Calculated properties

Crystal	Symmetry	Case	Method	Remark	Result
gas-phase reaction [B(NHtBu)3]2 → 2 B(NHtBu)3	-	-	r²SCAN-D4//PBE0-D3(BJ)	not checked against measurements; a species has a lower, rearranged form; the dimer is a loose pair	298 K dissociation enthalpy 29.2 kJ mol⁻¹
gas-phase dissociative ionization e⁻ + MoO(Me-amd) → Mo(Me-amd) + O⁺ + 2 e⁻	-	Me-amd: N,N'-dimethylacetamidinato	B2GP-PLYP-D3(BJ)//ωB97X-D3(BJ)	not checked against measurements	0 K thermochemical limit for the reaction 21.04 eV
transition state of the gas-phase protolysis NiCp2 + N2H4 → Ni(NH2NH)Cp + CpH	-	singlet pathway	ωB97X-D3(BJ)	-	abs(ν_imag) 1038 cm^-1; Hirshfeld fragment charge (first reactant) 0.00 e
H⁺ release from aqueous [Ca(H2PO4)(H2O)7]⁺ to form dissolved [Ca(HPO4)(H2O)7]	-	ligand, in any protonation state: phosphate	r²SCAN-D4/SMD//B3LYP-D4 with no outer waters and a literature proton hydration energy	the same calculation in ωB97M-V/SMD missed its lab check; the method's mean absolute error on like measurements is 4.0 log units	pKa (25 °C) 5.9
initially pristine α-MoO3(010) after substitution of 2 F for each of 10.8 O atoms per nm²	-	reaction O(surface) + 2 HF(g) → 2 F(surface) + H2O(g), 1.29 nm² surface cell	(RPA+rSE)@PBEsol//r²SCAN+rVV10	not checked against measurements; a rebuilt layer, which a real surface needn't reach; rSE may overbind here; the slab may be too thin	mean reaction energy between zero coverage and this coverage -0.55 eV
amorphous In-Ga-Zn oxide (In:Ga:Zn = 4:1:1)	-	In atom (neighbours O at 2.11, 2.15, 2.16, 2.17 and 2.20 Å; nearest metal Ga at 3.22 Å; 6.38 Å from the defect) at an O vacancy holding one H (charge 0; as H on metal; the missing O was bonded to 2 In, 1 Ga and 1 Zn; nearest metals Zn at 2.0 Å, In at 2.3 Å, In at 2.3 Å, Ga at 2.3 Å and Ga at 3.3 Å)	r2SCAN meta-GGA	a learned potential made the glass; it may ionize in a larger cell; this form is never the stable one in HSE06	s-projected atomic spin population (PAW sphere) 0.005 electrons; atomic p spin population (PAW sphere) 0.002 electrons; nd↑ − nd↓ in the atom's PAW sphere 0.001 electrons
gaseous AlMe(OMe)2⁺	-	doublet, cation of: dimethoxo(methyl)aluminium	ωB97X-D3(BJ)	-	lowest Hirshfeld spin density on a single methoxy group 0.02; maximum Hirshfeld α − β electron population of a single OMe ligand 0.96
CoSi2(111) without adsorbates, its outer trilayer consisting of one Co plane between two Si planes	-	surface Co atom (bonded to 6 Si, and to C of the adsorbate; 0.1 Å below the adsorbate-free surface's top heavy atom) beside intact adsorbed CoCp(CO)2, θ = 0.91 nm⁻²	RPBE ΔSCF on r²SCAN+rVV10 geometries	its lab check passed, but had no case like this; partly dissociated, with a bond stretched by over 18%; its calibration, in a metal, may not carry over	binding energy of the Co 2p3/2 photoemission line (zero at the Fermi level, calibrated using one measured line) 778.88 eV
bare (110) face of RuAl	-	C atom (in CH3; bonded to 3 H, and to 2 Ru of the surface) of reacted SiMe3Cl (split into C2H6Si (on Ru), CH3 (on Ru) and Cl (on Al and Ru)), θ = 1.00 nm⁻²	PBEsol ΔSCF on r²SCAN+rVV10 geometries	not checked against measurements; other products may be lower	ΔBE(C 1s) vs. C bonded to 3 H and Si in Me3SiCl(g) after adding Φ of the adsorbate-free surface -1.43 eV
ring-closed CH2CH2CH2CHCHCH adsorbed on the silicon-terminated (110) face of Mo5Si3	-	-	optB88-vdW//rev-vdW-DF2	the same calculation in rev-vdW-DF2 missed its lab check	formation energy ΔEf with respect to gaseous CH4 and H2 4.51 eV
amorphous In-Ga-Zn-O (In:Ga:Zn = 1:3:6)	-	O atom (bonded to 1 In, 1 Ga and 2 Zn; 2.41 Å from the defect) at an O vacancy holding one H (charge -1; as H on metal; the missing O was bonded to 2 In, 1 Ga and 1 Zn; nearest metals In at 2.0 Å, Zn at 2.0 Å, Ga at 2.5 Å, In at 2.6 Å and Zn at 3.1 Å)	r2SCAN meta-GGA	such values missed their lab check; a learned potential made the glass; the structure isn't a minimum in HSE06; metals trap two of the electrons, and in HSE06 such forms are almost never as stable as charge +1; includes a lasting rearrangement of the glass	oxygen-17 quadrupolar coupling C_Q -2.90 MHz; EFG asymmetry parameter η 0.88
cubic C	Fd-3m	tensile axis ∥ [110], all other σij = 0	GGA-PBEsol	past the first instability in r2SCAN	true stress at 20% tensile strain 117.9 GPa; true stress at 22.5% tensile strain 120.6 GPa; true stress at 25% tensile strain 120.9 GPa; true stress at 27.5% tensile strain 119.5 GPa; true stress at 30% tensile strain 116.1 GPa
gas-phase abstraction Ir(MeCp)(cod) + CH3 → Ir(cyclo[C(CH2)CHCHCHCH])(cod) + CH4	-	cod: 1,5-cyclooctadiene	ωB97X-D3(BJ)	-	entropy of activation at 298 K and 1 bar (doublet pathway, from separated reactants) -146.4 J/(mol K); zero-point energy correction to the activation enthalpy from separated reactants (doublet pathway) -2.4 kJ mol⁻¹
an isolated pair of neutral Ar and Rb atoms	-	lowest electronic state found, relative to the separate atoms	scalar-relativistic CCSD(T)	not checked against measurements	two-body interaction energy at 2.6 Å separation 0.744 eV; two-body interaction energy at 2.8 Å separation 0.381 eV; two-body interaction energy at 3 Å separation 0.203 eV; two-body interaction energy at 3.25 Å separation 0.102 eV; two-body interaction energy at 3.5 Å separation 0.057 eV
bare Si(001)-(2×1) surface, biaxial strain +1.5%	-	reaction P (second layer) + Si (top layer) → P (top layer) + Si (second layer) (direct exchange between the top two layers; the two bonded atoms swap places directly, with no adatom or vacancy to help), 2.44 nm² surface cell	HSE06-D3(BJ)//r²SCAN+rVV10	not checked against measurements; a bare dimer is flat rather than buckled in some state; a higher saddle may lie on the way; its electronic state is in doubt; on this stretched face a flat dimer may be lower	forward activation energy 1.61 eV; reverse reaction barrier 2.31 eV; Ea,overall (largest energy increase from any state to a later one) 1.63 eV
H interstitial at the interface of coherently strained Si0.5Ge0.5 on Si(001)	-	1.4 Å into the Si0.5Ge0.5 from interface 1, bonded to 1 Ge + 1 Si at charge +1, bonded to 1 Si at charge -1, Fermi level at the VBM of Si0.5Ge0.5, against H2 molecules	HISS	one site in one model; not checked against measurements	E^f (q = 0) 1.92 eV; E^f (q = -1) 2.09 eV
rhombohedral Bi2Te3	R-3m	interstitial fluorine	DD-RSH-CAM	a lower state may be missing; spin-orbit coupling matters here, and is left out; this method missed its lab check	(−/+) charge transition level above the VBM 0.18 eV; (−/+) charge transition level below the CBM 0.52 eV
polar orthorhombic (Pca21) HfO2 with Yb on 18.8% of the cation sites and compensating vacancies on 4.69% of the O sites	-	stress-free, one quasi-random Hf26Yb6O61 cell	GGA-PBEsol	the polar phase is strongly distorted; a more distorted form of the stress-free polar phase is lower	⟨ε^S⟩, static relative permittivity 25.2; εa at fixed strain (static, long axis) 21.3; static relative permittivity εr along the b axis at constant strain 25.6; low-frequency dielectric constant along [001], the polar axis, at constant strain 28.7
gaseous SeCl(NH2)	-	name: amidochloroselenium	ωB97M-V//ωB97X-D3(BJ)	-	contribution of selenium 4p atomic orbitals to the molecular orbital that loses an electron on vertical ionization 77 %; contribution of chlorine 3p atomic orbitals to the molecular orbital that loses an electron on vertical ionization 20 %; root-mean-square radius of the orbital emptied on vertical ionisation 1.6 Å
SiMe3F adsorbed on Si(111), with one H on each top Si atom	-	non-dissociative adsorption, θ = 0.87 nm⁻²	rev-vdW-DF2//r²SCAN+rVV10	not checked against measurements	adsorption energy, defined as E(adsorbate/surface) − E(surface) − E(free adsorbate) -0.27 eV
N/Ru(0001) (EtCp precoverage 1.9 nm⁻²)	-	surface cell area 1.59 nm²	rev-vdW-DF2	this method missed its lab check on clean surfaces; the clean surface's cell may differ in width	adsorption energy difference from the bare surface (positive if weaker) 0.08 eV
hydroxylated (0001) face of hexagonal La2O3 at an areal OH density of 10.0 nm⁻²	-	reaction OH* + aniline → NHPh* + H2O, 10 Pa gas pressure, 1.20 nm² cell	transition-state theory on optB88-vdW//r²SCAN+rVV10	r2SCAN+rVV10 missed its lab check on sticking probabilities; the slab has a lower form; the surface has many forms, and lower ones may exist	decadic logarithm of the reaction probability per incident molecule at 250 °C -6.8
monoclinic As2Se3	C2/m	magnesium dopant on an arsenic site, 4i site, CN = 6 (Se), mean d = 2.68 Å	r²SCAN+rVV10	-	minimum Mg–Se interatomic distance in charge state -1 2.66 Å; magnitude of the Mg displacement from its lattice site for defect charge -1 0.10 Å
thermally activated rhodium ALD on (211)-oriented Rh with (η5-C5H5)Rh(η2-C2H4)2, O2 and H2 pulsed in that order	-	doses: 10 Pa for 2 s then 100 Pa for 10 s then 100 Pa for 10 s, with 5 s purges	a mean-field microkinetic model on RPBE//rev-vdW-DF2 (worse than guessing on published processes)	this model missed its lab check; every site acts as a step edge in the model; the precursor already loosens a ligand as it lands; the model has no sink for the precursor's carbon, so any that stays limits growth; saturation is unsure, as dense layers rebuild the surface; no growth of Rh; that may be false, as this functional puts deposition too far uphill	net number of Rh atoms deposited per unit area per cycle at 100 °C 0.060 atoms/nm²